crystal & space group & system & functional & remark & result \\
\hline
monoclinic ordered Ba₀.₂₅Ca₀.₇₅GeO₃ & Pm & -2.4% biaxial strain in the (100) plane & DFT (PBEsol) & - & conduction-band effective mass 0.40 m_e \\
Sc2RhCu & Fm-3m & - & HISS & - & bulk elastic modulus 121 GPa \\
MgAg2ZrSe4 & I-4 & - & HSE12s & - & conduction-band effective mass 0.78 m_e \\
cubic CuAu & Pm3̄m & -2.4% biaxial strain in the (001) plane & SG4 & doubtful: the k-mesh, or the interpolation on it, may be too coarse & E_strained − E_unstrained -3.848 meV/atom \\